DFT results

tetragonal Ba2AgAu3Sb4 (#115); r2SCAN+rVV10; density 9.17 g/cm³
orthorhombic Sr3Ca4 (#71); r2SCAN; density 2.06 g/cm³
rhombohedral La2Co3Si (#166); r2SCAN; density 8.06 g/cm³
tetragonal BaPd2InSn (#129); r2SCAN; density 7.87 g/cm³
UCoGa5 (P4/mmm); r2SCAN; density 8.93 g/cm³ [observed: density 8.88 g/cm³ (HoGa5Co type, single crystal, X-ray density, X-ray diffraction)]
CoPd3 (I4/mmm); r2SCAN; density 11.1 g/cm³
CsCl-type RhIn (#221); r2SCAN (remark: elastically unstable); density 11 g/cm³
cubic ScPd2Bi (#225); r2SCAN (remark: elastically unstable); density 10.3 g/cm³
monoclinic Sr3LaV3O12 (#8); r2SCAN; density 4.58 g/cm³
cubic NbFe4Co (#216); r2SCAN; density 8.24 g/cm³
tetragonal Ba2MgPd4Bi3 (#115); r2SCAN+rVV10; density 8.90 g/cm³
monoclinic Bi2FeGaO6 (#8); r2SCAN+U; density 7.97 g/cm³
cubic Hg3(AsO4)Cl (#198); r2SCAN; density 8.50 g/cm³
InGeTe3 (P21/m); r2SCAN+rVV10 (remark: elastically unstable); density 6.13 g/cm³
tetragonal CoNiRh4Ga2 (#123); r2SCAN; density 10.6 g/cm³
monoclinic AgHgSbSe2 (#11); r2SCAN+rVV10; density 6.87 g/cm³